Nb_Sn in Sn(IO3)4 (stannic iodate) [P-1, #2] was studied in r2SCAN+rVV10 with HSE06 band edges, where its 0–0 transition energy for hole capture starting from charge state -1 equals 2.61 eV, its relaxation energy for hole capture in charge state -1 equals 1.35 eV, its luminescence peak if a centre of charge -1 captures a hole radiatively equals 1.26 eV and its spectral width of the emission at T = 300 K (h⁺ capture, initial q = -1) equals 0.66 eV.
ordered Hg0.5Cd0.5S [Pna21, #33] was studied in r2SCAN+rVV10, where its √⟨u_a²⟩ of S at 298 K equals 0.136 Å, its square root of the b-axis mean-square displacement of S at 298 K equals 0.134 Å and its square root of the c-axis mean-square displacement (MSD) of S at 298 K equals 0.137 Å.
Within r²SCAN, Y4O(NO3)(OH)9 (yttrium oxide nitrate hydroxide) [P21, #4] is found to have a dimensionless Fröhlich hole–phonon coupling constant of 9.98.
Zr6Pd5Au [C2/m, #12] was studied in r²SCAN, where its Au-site Vzz equals -11.5 ×10²¹ V/m², its electric field gradient asymmetry η at the gold nucleus equals 0.27, its Au quadrupolar coupling constant CQ (absolute value) equals 153 MHz and its highest ν_NQR(Au) equals 77.3 MHz.